First-principles data

Within r²SCAN + spin-orbit coupling, C$_7$NBrF$_4$ (Pna2$_1$, No. 33) is found to have a spin splitting of the valence band of 10 meV, a VB spin-splitting coefficient α of 0.09 eV Å and a spin splitting of the conduction band of 0.00 meV.
UPb$_2$Na$_2$Se$_6$ (C2/m, No. 12) was studied in r²SCAN + spin-orbit coupling, where its spin splitting of the valence band equals 0.00 meV, its VB spin-splitting coefficient α equals 0.00 eV Å, its spin splitting of the conduction band equals 0.00 meV and its conduction band spin splitting parameter α$_c$ equals 0.00 eV Å.
Ba$_4$KB$_3$N$_6$ (Im-3m, No. 229) was studied in r²SCAN + spin-orbit coupling, where its spin splitting of the valence band equals 0.00 meV, its VB spin-splitting coefficient α equals 0.00 eV Å, its spin splitting of the conduction band equals 0.00 meV and its conduction band spin splitting parameter α$_c$ equals 0.00 eV Å.
HgPb$_2$O$_2$F$_2$ (C2/m, No. 12) was studied in r²SCAN + spin-orbit coupling, where its spin splitting of the valence band equals 0.00 meV, its VB spin-splitting coefficient α equals 0.00 eV Å, its spin splitting of the conduction band equals 0.00 meV and its conduction band spin splitting parameter α$_c$ equals 0.00 eV Å.
Within r²SCAN + spin-orbit coupling, Ga$_2$Sr$_2$SiO$_7$ (P2$_1$, No. 4) is found to have a spin splitting of the valence band of 5 meV and a spin splitting of the conduction band of 0.00 meV.
γ-stannous fluoride was studied in r²SCAN + spin-orbit coupling, where its spin splitting of the valence band equals 0.00 meV and its spin splitting of the conduction band equals 5 meV.
Nb$_2$MgRa$_3$O$_9$ (P-3m1, No. 164) was studied in r²SCAN + spin-orbit coupling, where its spin splitting of the valence band equals 0.00 meV, its VB spin-splitting coefficient α equals 0.00 eV Å, its spin splitting of the conduction band equals 0.00 meV and its conduction band spin splitting parameter α$_c$ equals 0.00 eV Å.
Within r²SCAN + spin-orbit coupling, Ti$_3$La$_2$O$_9$ (P6$_3$/m, No. 176) is found to have a spin splitting of the valence band of 0.00 meV, a VB spin-splitting coefficient α of 0.00 eV Å, a spin splitting of the conduction band of 0.00 meV and a conduction band spin splitting parameter α$_c$ of 0.00 eV Å.
Within r²SCAN + spin-orbit coupling, C$_6$H$_5$FN$_2$O$_2$ (P2$_1$/c, No. 14) is found to have a spin splitting of the valence band of 0.00 meV, a VB spin-splitting coefficient α of 0.00 eV Å, a spin splitting of the conduction band of 0.00 meV and a conduction band spin splitting parameter α$_c$ of 0.00 eV Å.
Within r²SCAN + spin-orbit coupling, Al$_4$CdAs$_4$Se (R3m, No. 160) is found to have a spin splitting of the valence band of 0.00 meV and a spin splitting of the conduction band of 0.00 meV.
KFr$_3$F$_4$ (Cmmm, No. 65) was studied in r²SCAN + spin-orbit coupling, where its spin splitting of the valence band equals 0.00 meV, its VB spin-splitting coefficient α equals 0.00 eV Å, its spin splitting of the conduction band equals 0.00 meV and its conduction band spin splitting parameter α$_c$ equals 0.00 eV Å.
Within r²SCAN + spin-orbit coupling, RbKTiCl6 (P312) is found to have a spin splitting of the valence band of 21 meV and a spin splitting of the conduction band of 0.00 meV.
Li$_6$H$_4$O (Cmcm, No. 63) was studied in r²SCAN + spin-orbit coupling, where its spin splitting of the valence band equals 0.00 meV, its VB spin-splitting coefficient α equals 0.00 eV Å, its spin splitting of the conduction band equals 0.00 meV and its conduction band spin splitting parameter α$_c$ equals 0.00 eV Å.
CH$_2$N$_6$O$_2$ (P-1, No. 2) was studied in r²SCAN + spin-orbit coupling, where its spin splitting of the valence band equals 0.00 meV, its VB spin-splitting coefficient α equals 0.00 eV Å, its spin splitting of the conduction band equals 0.00 meV and its conduction band spin splitting parameter α$_c$ equals 0.00 eV Å.
AgBiSe2 (P-3m1) was studied in r²SCAN + spin-orbit coupling, where its spin splitting of the valence band equals 0.00 meV, its VB spin-splitting coefficient α equals 0.00 eV Å, its spin splitting of the conduction band equals 0.00 meV and its conduction band spin splitting parameter α$_c$ equals 0.00 eV Å.
Within r²SCAN + spin-orbit coupling, SrCuHF$_6$ (P-1, No. 2) is found to have a spin splitting of the valence band of 0.00 meV, a VB spin-splitting coefficient α of 0.00 eV Å, a spin splitting of the conduction band of 0.00 meV and a conduction band spin splitting parameter α$_c$ of 0.00 eV Å.
Within r²SCAN + spin-orbit coupling, PtLi$_2$Na$_2$O$_4$ (C2/m, No. 12) is found to have a spin splitting of the valence band of 0.00 meV, a VB spin-splitting coefficient α of 0.00 eV Å, a spin splitting of the conduction band of 0.00 meV and a conduction band spin splitting parameter α$_c$ of 0.00 eV Å.
Within r²SCAN + spin-orbit coupling, ScCaH$_5$ (C2/c, No. 15) is found to have a spin splitting of the valence band of 0.00 meV, a VB spin-splitting coefficient α of 0.00 eV Å, a spin splitting of the conduction band of 0.00 meV and a conduction band spin splitting parameter α$_c$ of 0.00 eV Å.
Within r²SCAN + spin-orbit coupling, AlCsH$_5$As$_3$O$_{12}$ (Cc, No. 9) is found to have a spin splitting of the valence band of 0.00 meV and a spin splitting of the conduction band of 0.00 meV.
Within r²SCAN + spin-orbit coupling, RbAgS (P63/mmc) is found to have a spin splitting of the valence band of 0.00 meV, a VB spin-splitting coefficient α of 0.00 eV Å, a spin splitting of the conduction band of 0.00 meV and a conduction band spin splitting parameter α$_c$ of 0.00 eV Å.
Within r²SCAN + spin-orbit coupling, Th$_2$LaLiN$_4$ (Cmcm, No. 63) is found to have a spin splitting of the valence band of 0.00 meV, a VB spin-splitting coefficient α of 0.00 eV Å, a spin splitting of the conduction band of 0.00 meV and a conduction band spin splitting parameter α$_c$ of 0.00 eV Å.
Ca4BiAsI2 (P2/m) was studied in r²SCAN + spin-orbit coupling, where its spin splitting of the valence band equals 0.00 meV, its VB spin-splitting coefficient α equals 0.00 eV Å, its spin splitting of the conduction band equals 0.00 meV and its conduction band spin splitting parameter α$_c$ equals 0.00 eV Å.
Within r²SCAN + spin-orbit coupling, Sr2Bi2O5 (Ima2) is found to have a spin splitting of the valence band of 56 meV, a VB spin-splitting coefficient α of 0.78 eV Å, a spin splitting of the conduction band of 150 meV and a conduction band spin splitting parameter α$_c$ of 1.1 eV Å.
Within r²SCAN + spin-orbit coupling, TaMgCaN$_3$ (P2$_1$/m, No. 11) is found to have a spin splitting of the valence band of 0.00 meV, a VB spin-splitting coefficient α of 0.00 eV Å, a spin splitting of the conduction band of 0.00 meV and a conduction band spin splitting parameter α$_c$ of 0.00 eV Å.